Computed values

At the HSE06-D3(BJ)//r2SCAN+rVV10 level, the reaction Zn* + 2 F* + CH3CN(g) → Zn vacancy + ZnF2(CH3CN)(g) at a top Zn atom (originally bonded to 4 F and 1 O) on fluorinated wz-ZnO(10-10), 11.9 F nm⁻² (1.34 nm^2 surface supercell) (remark: not checked against measurements; the surface is metastable, as it has a lower form) shows an overall reaction energy per removed atom of 1.95 eV.